PBE0-D3(BJ) on r2SCAN+rVV10 geometries run on amorphous MgAl2O4, reaction Al-O + H2O → Al-OH + H-O of one molecule with one Al-O bond, at one 1.82 Å bond picked as typical, with the attacked Al bonded to 5 O, and the leaving O to 2 Al and 1 Mg at angles of 98° and 116° to the bond (remark: the same calculation in r2SCAN+rVV10 missed its lab check on reaction energies; a learned potential made the glass; other bonds change too; the search is unsure in glasses with a metal; the molecule falls apart with no barrier; includes a lasting rearrangement of the glass) finished: E(product) − E(empty glass) − E(free molecule) = 0.24 eV
LAK on r2SCAN geometries run on amorphous InGaZnO4 (cooled at 270 K/ps), Zn atom (bonded to 4 O; to 5 O without the defect; 2.82 Å from the defect) at interstitial H (charge -1; as a hydroxyl; nearest metals Ga at 2.5 Å, Zn at 2.6 Å, Zn at 2.7 Å, In at 2.7 Å and Zn at 2.8 Å) (remark: such values missed their lab check; a learned potential made the glass; it may ionize in a larger cell; metals trap two of the electrons, and in HSE06 such forms are almost never as stable as charge +1; includes a lasting rearrangement of the glass) finished: C_Q(⁶⁷Zn) = -24.3 MHz
HSE06-D3(BJ)//r2SCAN+rVV10 run on bare MgO(100), reaction Mg* + GaCl3(g) → [1 Ga in Mg's place, with 1 Cl adsorbed]* + MgCl2(g) at a top Mg atom (originally bonded to 5 O), 1.41 nm² cell (remark: not checked against measurements) finished: reaction energy of the conversion = 0.41 eV
r2SCAN+rVV10 on rescaled rev-vdW-DF2 geometries run on O* on Ru(10-10), 1.4 O atoms per nm², energetically preferred site (remark: the same calculation in rev-vdW-DF2 missed its lab check on pure metals) finished: E_ads(O) vs. H2O(g) − H2(g) (exothermic if < 0) = -0.47 eV
RPBE + transition-state theory with a kT/h prefactor run on regular Si–O bond near the a-SiO2/a-InGaZnO4 interface (model 2), 0.8 Å into the amorphous SiO2 from interface 2, total charge 0, reaction: Si-O + H2O → Si-OH + H-O (remark: one path at one site in one model; an end point may not be fully relaxed; more than one step, with one saddle converged; no saddle lies above both ends; not checked against measurements) finished: log10(kf/s⁻¹) with zero-point energy correction at 125 °C = 3.0, log10(kf/s⁻¹) with zero-point energy correction at 400 °C = 7.3
HSE06 run on wurtzite GaN, gallium-site boron paired with gallium-site boron, charge +1, spin 1/2, about C1 symmetry, nucleus: Ga with 4 N at 1.93 to 1.99 Å, 4.36 Å from the atom with the most spin (remark: the isotropic part lacks core polarization) finished: isotropic hf interaction constant a of ⁶⁹Ga = 37.5 MHz, ⁶⁹Ga anisotropic hyperfine parameter b (A∥ = a + 2b) = 7.30 MHz
HISS run on monoclinic HfO2, boron interstitial, N↑ − N↓ equivalent to 0 μB at q = +3 and 1 μB at q = +2, higher-lying local minimum at q = +3 (remark: one charge is never the lowest (negative U); from an extrapolated curve; such barriers missed their lab check, and real ones can be far lower) finished: classical electron capture barrier at charge +3 from the configuration coordinate diagram = 0.00 eV, nonradiative electron capture barrier in the Marcus approximation, charge state +3 before capture = 0.01 eV
optB88-vdW on rev-vdW-DF2 geometries run on clean molybdenum (110) surface, ordered monolayer of the thiol C12H10S (R-SH → RS* + ½ H2, R = biphenyl-4-yl), 4.77 molecules/nm², 2 per cell (remark: this kind of calculation missed its lab check; such changes were mostly too negative; noisy by about 0.05 eV) finished: work function change upon coating = -1.61 eV
ωB97M-V/SMD//B3LYP-D4 run on transformation of CH3C(O)OOH plus Ge(SiH3)(OSiH3)3 into CH3COOH plus Ge(OSiH3)4 under aqueous conditions, 1 molar in pure water, molecules treated as undissociated, explicit solvent omitted (remark: checked against only a few measurements) finished: free-energy change ΔG from reactants to products at 25 °C = -435.2 kJ mol⁻¹, electronic energy of reaction = -439.3 kJ mol⁻¹
RPBE-D3//r2SCAN+rVV10 run on XeF2 on Si0.5Ge0.5(100) with mixed Si–Ge dimers, OH on the Si end and H on the Ge end, on alternate sides of the row, coverage 0.82 per nm², reacted: split into Xe (unbound), F (on Ge) and F (on Si), 2 Xe-F bonds opened (remark: not checked against measurements; one random arrangement of the alloy; other products may be lower) finished: reactive adsorption energy from the gas (negative if exothermic) = -5.89 eV
HSE06 on r2SCAN geometries run on amorphous In-Ga-Zn oxide (In:Ga:Zn = 1:1:4), O atom (bonded to 1 Ga and 3 Zn at 1.87 to 2.16 Å), defect-free, quenched sample 3 (remark: such values missed their lab check; a learned potential made the glass; the sign means little, as η is near 1) finished: oxygen-17 quadrupolar coupling C_Q = -2.54 MHz
r2SCAN-D4/SMD//B3LYP-D4 run on Si–O bond cleavage in Si(OSiH3)3-OSiH3 (a cluster model of SiO2) by HF together with H3O⁺ in aqueous solution, associative mechanism, 3 additional explicit waters, preformed etchant complex at 1 mol/L (remark: this method missed its lab check; the change with temperature is unreliable) finished: log10 of the Eyring rate constant per bond (s⁻¹) at 80 °C and 1 M preassociated etchant = 0.2
r2SCAN+rVV10 run on atomic O adsorbed on bare C54-TiSi2(001), coverage of 0.64 nm⁻² (remark: the thin slab distorts; the surface is metastable, as it has a lower form) finished: surface deformation energy = 0.25 eV, interaction energy of the deformed adsorbate and surface = -7.16 eV, nonlocal correlation contribution to the adsorption energy (dispersion) = -0.07 eV, ΔZPE_ads = 0.08 eV, highest adsorbate harmonic frequency = 747 cm-1
B3LYP-D4/C-PCM run on the aqueous cleavage of the Si-H bond of Si(SiH3)3-H (a cluster model of silicon) by HF with HCl, 3 further explicit waters, etchant at 1 mol/L, its parts already together, direct path with no adduct (remark: this method missed its lab check) finished: increase in Gibbs energy at 25 °C across the pair of points setting the barrier in ωB97M-V = 107.6 kJ mol⁻¹
ωB97M(2)//ωB97M-V run on gas-phase reaction Ir(thd)(cod) + H2 → IrH(cod) + Hthd, cod: 1,5-cyclooctadiene, thd: 2,2,6,6-tetramethyl-3,5-heptanedionato (remark: not checked against measurements; the saddle lies below the separated products; oxidative addition wasn't searched) finished: one-step activation enthalpy at 298 K relative to the separated reactants = 122.3 kJ mol⁻¹
DLPNO-CCSD(T)/CBS//B3LYP-D4 plus ωB97M-V/SMD solvation run on reaction SiH2(OH)-SiF3 + H2O (Si-Si cleavage, aqueous, Si cluster model), +3 explicit H2O, pure H2O, associative (remark: this method missed its lab check; the change with temperature is unreliable) finished: log10 of the per-bond transition state theory rate in s⁻¹ at 80 °C in pure H2O = 1.4, log10 of the per-bond transition state theory rate in s⁻¹ at 160 °C in pure H2O = 2.0
r2SCAN run on silicon (space group Fd-3m) with a substitutional antimony concentration of 1.5×10²¹ atoms/cm³ (3.12 at.%), periodic dopants in the neutral charge state, lattice vectors of the r2SCAN-relaxed undoped host finished: average linear lattice strain if the cell were allowed to relax = 0.501 %, Δa/a per unit doping concentration = 3.23 Å³
DLPNO-CCSD(T)/CBS//B3LYP-D4 plus ωB97M-V/SMD solvation run on the aqueous cleavage of the Si-Si bond of SiH(OH)2-SiH3 (a cluster model of silicon) by F⁻, 3 further explicit waters, etchant at 1 mol/L, an alternative to the lowest path found, associative path (remark: this method missed its lab check) finished: largest free energy barrier at 25 °C measured from the reactants or any preceding minimum = 50.0 kJ mol⁻¹
r2SCAN run on zincblende AlN with 50% In cation substitution, zero pressure, one Al24In24N48 SQS (remark: not checked against measurements) finished: a-axis lattice parameter = 4.676 Å
G₀W₀@r2SCAN + r2SCAN relaxation energies run on tausonite (SrTiO3), strontium-site ruthenium (remark: less sure for a partly filled d or f shell; the host's gap is unsure; not converged with the cell's size; not checked against measurements) finished: (1+/0) level relative to the valence band maximum = 2.23 eV
PBEsol run on clean, 2×1-reconstructed (001) face of silicon, band of the umbrella of GeH3 bonded to Si (one mode per cell) at the reacting site after the step GeH4(g) → GeH3* + H* (at the two atoms of one dimer (bare Si and bare Si)), 2.4 nm² surface cell (remark: the product may have lower forms) finished: ω_harm = 741 cm-1
rev-vdW-DF2//r2SCAN+rVV10 run on Cu2O(100) with 5.6 bridging OH per nm² (a model of copper's native oxide), reaction Hf(NEtMe)4 → Hf(NEtMe)3* + NEtMe* (with further changes of bonds; Hf(NEtMe)4 = tetrakis(ethylmethylamido)hafnium), 1.43 nm² cell (remark: r2SCAN+rVV10 missed its lab check on barriers; a higher saddle may lie on the way; an unconfirmed saddle) finished: activation barrier from the adsorbed state = 0.50 eV, ETS relative to the separated reactants = -0.62 eV
TASK run on LiPtGa2 in #225 (remark: not checked against measurements) finished: spin-summed Fermi surface area = 29.0 Å⁻², average carrier speed at the Fermi level = 12.5 ×10⁵ m/s, Fermi-level DOS per atom = 0.229 states/(eV atom)
rev-vdW-DF2 run on reaction 2 Al(CH3CH(CH2)CH3)3(g) + RhCp(CO)2(g) → RhAl(s) + AlCp(g) + 6 CH3C(CH2)CH3(g) + 2 CO(g) + 3 H2(g) (remark: this method missed its lab check, putting depositions too far uphill) finished: ΔE_elec of reaction = 4.08 eV, Gibbs free energy of reaction at 200 °C and 1 bar partial pressure of each gas = -3.13 eV, Gibbs free energy of reaction at 300 °C and 1 bar partial pressure of each gas = -4.42 eV, Gibbs free energy of reaction at 400 °C and 1 bar partial pressure of each gas = -5.71 eV
rev-vdW-DF2 run on Na adatom on a freestanding 2H-MoTe2 monolayer (remark: not checked against measurements) finished: neutral-state formation energy with body-centred cubic sodium as the reference phase = 0.08 eV
r2SCAN+rVV10 run on hydroxylated rutile SnO2(110) with 4.7 terminal OH and 4.7 μ-OH per nm², reaction O-Sn(NMe2)3* → O-SnH(NMe2)2* + MeN=CH2 (β-hydride elimination; following O-H* + Sn(NMe2)4 → O-Sn(NMe2)3* + HNMe2; the grafted Sn is bonded to one O and one OH of the surface), 1.29 nm² supercell (remark: not checked against measurements; sensitive to the slab's thickness) finished: ΔE_rxn (separated products, best site found) = 1.29 eV
PBEsol ΔSCF on r2SCAN+rVV10 geometries run on β-Si3N4(0001) surface with 6.0 NH2 and 6.0 NH groups per nm², F atom (bonded to Si; F-Si 1.59 Å; one of 2 alike) of intact adsorbed SiF4, surface coverage 0.67 nm⁻² (remark: its lab check passed, but had no case like this) finished: F 1s core ionization energy (relative to the vacuum level of the surface with no adsorbate, calibrated using one experimental peak) = 690.41 eV
scalar-relativistic r2SCAN run on free pair of neutral nickel and lead atoms, zero of energy at infinitely separated atoms, lowest electronic state obtained (remark: not checked against measurements) finished: V(r = 0.8 Å) = 491.8 eV, V(r = 0.9 Å) = 303.6 eV
scalar-relativistic LDA run on an isolated pair of neutral Be and K atoms, lowest electronic state found, classical scattering by the repulsive part of the potential, by centre-of-mass energy (remark: not checked against measurements) finished: transport cross section at 100 eV = 1.97 Å², transport cross section at 300 eV = 0.908 Å², transport cross section at 1000 eV = 0.347 Å², transport cross section at 3000 eV = 0.122 Å²
r2SCAN run on polar orthorhombic (Pca21) Hf0.5Zr0.5O2 with Y on 6.25% of the cation sites and Ta on 6.25% of the cation sites, stress-free, one quasi-random Hf14Zr14Y2Ta2O64 cell (remark: not checked against measurements) finished: a-axis lattice parameter = 5.273 Å, lattice constant b = 5.061 Å, unit-cell parameter c = 5.089 Å
rev-vdW-DF2//r2SCAN+rVV10 run on clean (100) surface of TiN, W(CO)6 adsorbed, surface cell area 1.16 nm² (remark: not checked against measurements) finished: energy of molecular adsorption, with negative values meaning bound = -1.13 eV
HSE06 ΔSCF on r2SCAN geometries run on a-InGaZnO (In:Ga:Zn = 1:4:1), O atom (neighbours Ga at 1.87 Å (which has 4 O), Ga at 1.95 Å (4 O), Ga at 2.14 Å (5 O), Ga at 2.30 Å (6 O); 3.93 Å from the defect) at an O vacancy holding one H (charge +1; as H on metal; the missing O was bonded to 1 In and 2 Ga; nearest metals Ga at 1.9 Å, In at 2.5 Å, Ga at 2.9 Å, Ga at 2.9 Å and Ga at 3.3 Å) (remark: not checked against measurements; a learned potential made the glass; without the cell's charged background, about 0.2 eV higher per unit of positive charge) finished: O 1s core-level shift (CLS) from the mean O binding energy in the pristine film = 0.22 eV